Calculations on GeWSSe₃ (space group Pm) (in the SnWSSe₃ lattice) with MS-B86bl yield an electronic density of states near the Fermi level (within about 0.2 eV) of 0.203 states/eV per atom.